Calculated properties

According to r²SCAN, ScNiAl2 (Cmcm) has a net moment of 0.00 μB/atom. According to r²SCAN, Sc9Mg3O2 (P-3m1) (remark: the magnetic order is undecided) has a net moment of 0.04 μB/atom. According to r2SCAN+rVV10, Sr6ZrO8 (Fm-3m) has a net moment of 0.00 μB/atom. At the r2SCAN+rVV10 level, BaIrZn3 (Imma) shows a net moment of 0.00 μB/atom. According to HSE, V6O13 (C2) has a net moment of 0.00 μB/atom. At the r2SCAN+rVV10 level, malayaite (CaSnSiO5) shows a net moment of 0.00 μB/atom. According to r²SCAN, Cu24Al7Ge (Imm2) has a net moment of 0.00 μB/atom. According to r2SCAN+rVV10, LaNb(PO4)2(SO4) (Cc) has a net moment of 0.00 μB/atom. At the r²SCAN level, L21 Ni2HfGa shows a net moment of 0.00 μB/atom. At the r2SCAN+rVV10 level, ordered Ba0.2Sr0.8O (R-3m) shows a net moment of 0.00 μB/atom. At the r²SCAN level, SrRh3Si2 (Imma) shows a net moment of 0.00 μB/atom. At the r²SCAN level, ZrPdGa2 (Cmcm) shows a net moment of 0.00 μB/atom. According to r²SCAN, Zr6PtSb2 (P-62m) has a net moment of 0.00 μB/atom. According to r2SCAN+rVV10, Y6C2N (C2/m) has a net moment of 0.11 μB/atom. At the r²SCAN level, Pd5PbSb (P4/mmm) shows a net moment of 0.00 μB/atom. At the r²SCAN level, Mg36FeIr17 (P4/mmm) (remark: the magnetic order is undecided) shows a net moment of 0.00 μB/atom. According to r²SCAN, Ti2TaPt5 (P4/mmm) (remark: the magnetic order is undecided) has a net moment of 0.00 μB/atom. At the r²SCAN level, Ca2Ni12P7 (P-6) shows a net moment of 0.00 μB/atom. According to r2SCAN+rVV10, Sr3SiCl2 (Immm) has a net moment of 0.00 μB/atom. According to r2SCAN+rVV10, BeSiAsP (Cc) has a net moment of 0.00 μB/atom. At the HSEsol level, Hg7Zn24SiSe32 (Cm) shows a net moment of 0.00 μB/atom. At the r²SCAN level, orthorhombic YCoO3 shows a net moment of 0.00 μB/atom. According to HSE06+D3, ZrSnO3 (R-3) has a net moment of 0.00 μB/atom. According to r2SCAN+rVV10, SrZrO3 (Cmcm) has a net moment of 0.00 μB/atom. At the r2SCAN+rVV10 level, LaMg3Sb3 (R-3) shows a net moment of 0.00 μB/atom. According to r²SCAN, Bi2Ga4O9 (Pbam) has a net moment of 0.00 μB/atom. At the r2SCAN+rVV10 level, Bi3SbTe2 (P-3m1) shows a net moment of 0.00 μB/atom. According to r2SCAN+rVV10, RuGa15Ge4Sb8Te4 (Cm) has a net moment of 0.00 μB/atom. At the GGA-PBEsol level, Hf6FeGa2 (P-62m) shows a net moment of 0.00 μB/atom. According to r²SCAN, UAl4 (Imma) has a net moment of 0.00 μB/atom. At the HSE level, SrTiSi2O7 (Cmcm) shows a net moment of 0.00 μB/atom. At the r2SCAN+rVV10 level, Sc3RhO6 (R-3) shows a net moment of 0.00 μB/atom.